DFT results

ωB97M-V/C-PCM//B3LYP-D4 predicts that Si–O bond cleavage in the silicon cluster model SiH₂(SiH₃)-OH by H₃PO₄ in aqueous solution (with 3 extra explicit water molecules and 1 M etchant, via an associative route) (remark: this method missed its lab check; a structure keeps a stray imaginary mode) has a Gibbs free energy of the intermediate (adduct) relative to the separated reactants at 25 °C of 21.5 kJ mol⁻¹.

ωB97M-V/SMD//B3LYP-D4 gives Si–H bond cleavage in SiHF₂-H by H2O in aqueous solution (+3 explicit H2O, pure H2O, associative) (remark: this method missed its lab check; a structure keeps a stray imaginary mode) a Gibbs free energy of the intermediate (adduct) relative to the separated reactants at 25 °C of 21.8 kJ mol⁻¹.

r2SCAN-D4/SMD//B3LYP-D4 predicts that the H₃PO₄-assisted Si-Ge hydrolysis step in aqueous etching of SiGe (modeled by the SiH₂(GeH₃)-GeH₃ cluster) (adduct-free direct pathway, 1 M etchant, 3 added explicit waters) (remark: this method missed its lab check; a structure keeps a stray imaginary mode) has a ΔG of the intermediate vs. separated reactants (bond broken, new group bound to the center, 25 °C) of 118.3 kJ mol⁻¹.